Simulation summary

| crystal | space group | theory | wavelength of the dip in R(λ) [nm] | R at the reflectance dip [%] |
|---|---|---|---|---|
| V2MoFe | #123 | r²SCAN | 420 | 57 |
| Rh4Zn3Ge | #139 | r²SCAN | 620 | 48 |
| LaY3B24 | Pmmm | r²SCAN | 630 | 5 |
| AlGe | #8 | r²SCAN | 580 | 47 |
| YAu2Al | #166 | r²SCAN | 480 | 30 |
| Sr3Nb4O12 | Im-3 | r²SCAN | 600 | 0.0 |
| Zn5Ga | #189 | r²SCAN | 670 | 72 |
| Y2Zn16Si | #160 | r²SCAN | 720 | 58 |
| MgCu2Al | #194 | r²SCAN | 420 | 48 |
| Sr2NiIrIn4 | #38 | r²SCAN | 480 | 44 |
| YAl2Si2 | #164 | r²SCAN | 610 | 44 |
| HfTiCoIr | F-43m | r²SCAN | 630 | 42 |
| LaAg2In2 | #139 | r²SCAN | 540 | 46 |
| CaPtAuAl5 | #44 | r²SCAN | 670 | 54 |
| Ac2IrHg | #166 | r²SCAN | 420 | 43 |
| MgZrPtAg | #216 | r²SCAN | 430 | 39 |